transition-state theory on RPBE//r2SCAN+rVV10 predicts that the reaction GeCl2(g) + H* → GeHCl2* (insertion in a surface bond) at a surface Si atom on H-terminated Si(111) (1.15 nm² cell) (remark: not checked against measurements) has a log10 of the rate of crossing the barrier in s⁻¹ (from the gas at 1 Torr, per free site, 400 °C) of -9.5, a log10 of the rate of crossing the barrier in s⁻¹ (from the gas at 1 Torr, per free site, 600 °C) of -7.0, a log10 of the rate of crossing the barrier in s⁻¹ (from the gas at 1 Torr, per free site, 800 °C) of -5.4 and a log10 of the rate of crossing the barrier in s⁻¹ (from the gas at 1 Torr, per free site, 1000 °C) of -4.2.
r2SCAN+rVV10 + harmonic transition-state theory on rescaled r2SCAN geometries and vibrations gives He migration by the interstitial mechanism in IrAl in Pm-3m (under 1 bar of He, as if the solution stayed dilute and no compound formed) (remark: not checked against measurements; the real crystal is probably full of vacancies, unlike this ideal one) a log10 of the permeability in atoms/(m s) (100 °C) of -76.4, a log10 of the permeability in atoms/(m s) (400 °C) of -34.8 and a log10 of the permeability in atoms/(m s) (800 °C) of -15.5.
r2SCAN on HSE06 geometries gives the complex formed by silicon incorporated on the aluminum sublattice and silicon incorporated on the aluminum sublattice (SiAl–SiAl) in α-Al2O3 in R-3c (charge -1, spin 1/2, about C3 symmetry, nucleus: O with 4 Al at 1.85 to 1.98 Å, 4.11 Å from the atom with the most spin, mean of 3 alike) (remark: this charge is never the stable one) a quadrupole coupling eQVzz/h of ¹⁷O of 2.14 MHz and a net spin on the atom (in its Voronoi cell) of 0.003 electrons.
r2SCAN-D4/SMD//B3LYP-D4 gives the oxidation by H2O2(aq) combined with F⁻ of the germanium-silicon bond in the GeH(OH)2-SiH3 cluster used to model SiGe (3 further explicit waters, etchant at 1 mol/L, its parts already together, multistep oxidation) (remark: this method missed its lab check; no saddle was found, so a constrained structure stands in for it) a Gibbs energy of the second transition state relative to the separated reactants (Ge-Si breaks, 25 °C) of 33.1 kJ/mol, a Gibbs energy of the third transition state relative to the separated reactants (Si-O forms and H transfer, 25 °C) of 27.2 kJ/mol and a Gibbs energy of the fourth transition state relative to the separated reactants (Si-F breaks and H transfer, 25 °C) of 40.1 kJ/mol.
rev-vdW-DF2 predicts that the reaction Me-amd* → CH3CNCH3* + CH3N* on Al-terminated NiAl(100) (Me-amd: N,N'-dimethylacetamidinate) (remark: not checked against measurements) has a reaction energy (each species adsorbed separately) of -0.27 eV.
DFT-PBEsol gives randomly placed interstitial F atoms in Al3Sc intermetallic in Pm-3m (12.0 per 100 lattice sites) (remark: the interstitials may not be on their most stable site; not fully relaxed) a shortest distance from F to the nearest F of 2.23 Å, a shortest distance from F to the nearest Sc of 2.07 Å, a shortest distance from F to the nearest Al of 1.81 Å, a shortest distance from Sc to the nearest Sc of 3.71 Å, a shortest distance from Sc to the nearest Al of 2.69 Å and a shortest distance from Al to the nearest Al of 2.58 Å.
harmonic transition-state theory on r2SCAN+rVV10//rev-vdW-DF2 gives the reaction SiCl4* → SiCl3* + Cl* on Si-terminated tetragonal MoSi2(112) precovered with 5.6 I per nm² (1.24 nm² cell) (remark: the same calculation in rev-vdW-DF2 missed its lab check on clean surfaces' barriers; the barrier may be too high, as the path starts above the reactants' lowest state; the surface itself rearranges; the layer rearranges into a higher form than its reference, and a lower one may exist; the search may have missed a lower arrangement of the layer; may be too fast, as any rise to the separated fragments isn't counted) a log10 of the reaction probability per collision from the gas (300 °C, if the layer doesn't block it) of -22.5.
harmonic transition-state theory on rev-vdW-DF2 predicts that the reaction Si2Cl6* → SiCl2SiCl3* + Cl* on Si-terminated C54-TiSi2(111) precovered with 8.8 Cl per nm² (1.36 nm² cell) (remark: this method missed its lab check on clean surfaces' barriers; the surface itself rearranges; the layer rearranges into a lower form than its reference; the layer has a lower arrangement that the search missed; counts from the reactant's rearranged layer; the search may have missed a lower arrangement of the layer; may include a further rebuilding of the surface; may be too fast, as any rise to the separated fragments isn't counted) has a log10 of the forward rate constant in s⁻¹ (200 °C) of -7.3, a log10 of the forward rate constant in s⁻¹ (300 °C) of -3.8 and a log10 of the forward rate constant in s⁻¹ (400 °C) of -1.4.